{"compound": "Cs2HgClBr3", "space_group": "Immm, no. 71", "method": "PBEsol+D3(BJ)", "remark": "doubtful: it includes the strain energy of another functional's geometry", "E_f [eV atom⁻¹]": -1.50}
{"compound": "AuBi2As", "space_group": "R3m, no. 160", "method": "PET-OMAD-S (machine-learned potential)", "E_f [eV atom⁻¹]": 0.08}
{"compound": "GeBiGaTe4", "space_group": "C2/m, no. 12", "method": "rVV10", "E_f [eV atom⁻¹]": -0.13}
{"compound": "Mg2Ga", "space_group": "R32, no. 155", "method": "HSE06", "remark": "doubtful: it includes the strain energy of another functional's geometry", "E_f [eV atom⁻¹]": -0.05, "experiment": "Mg2Ga (P-62c): formation enthalpy -27.2 kJ/mol, or -0.0941 eV/atom (derived from measured fusion and liquid mixing enthalpies, fusion and mixing calorimetry)"}
{"compound": "lanthanum(III) tungstate (La2W3O12)", "space_group": "C2/c, no. 15", "method": "r2SCAN+rVV10", "E_f [eV atom⁻¹]": -2.89, "experiment": "formation enthalpy -4540 kJ/mol"}
{"compound": "BaPtZn", "space_group": "P63/mmc", "method": "r²SCAN", "E_f [eV atom⁻¹]": -0.73}
{"compound": "Sc2IrNiPt2", "space_group": "C2/m", "method": "BLYP", "remark": "doubtful: it includes the strain energy of another functional's geometry", "E_f [eV atom⁻¹]": -0.86}
{"compound": "Al4Zr3O12", "space_group": "R-3, no. 148", "method": "r²SCAN", "E_f [eV atom⁻¹]": -3.46}
{"compound": "Pb4SeTeS2", "space_group": "Cmmm, no. 65", "method": "r²SCAN", "E_f [eV atom⁻¹]": -0.59}
{"compound": "ScNiAl2", "space_group": "Cmcm", "method": "GAM", "remark": "doubtful: it includes the strain energy of another functional's geometry", "E_f [eV atom⁻¹]": -0.48}
{"compound": "TiFeP", "space_group": "P-62m, no. 189", "method": "optB88-vdW", "remark": "doubtful: it includes the strain energy of another functional's geometry", "E_f [eV atom⁻¹]": -1.02}
{"compound": "CuInSnTe2Se2", "space_group": "P1, no. 1", "method": "HSE06", "E_f [eV atom⁻¹]": -0.41}
{"compound": "Ti2NbCo3", "space_group": "Imma, no. 74", "method": "HSE06", "remark": "doubtful: it includes the strain energy of another functional's geometry", "E_f [eV atom⁻¹]": -0.06}
{"compound": "MgPt4Ni2Pd2", "space_group": "Imm2, no. 44", "method": "LDA", "remark": "doubtful: it includes the strain energy of another functional's geometry", "E_f [eV atom⁻¹]": -0.20}
{"compound": "Ta4PtNi", "space_group": "P4/mcc, no. 124", "method": "PET-OMat-S (machine-learned potential)", "E_f [eV atom⁻¹]": -0.32}
{"compound": "Bi4Sb2S2Te7", "space_group": "P1", "method": "PET-OMat-S+D3(BJ) (machine-learned potential)", "E_f [eV atom⁻¹]": -0.23}